monoclinic HfO₂, defect pair of Hf-site Ba and an O-site vacancy; HSE06; association energy (positive if bound) for Fermi level in the middle of the gap: 2.94 eV; association energy (positive if bound) for Fermi level at the conduction band minimum: 0.46 eV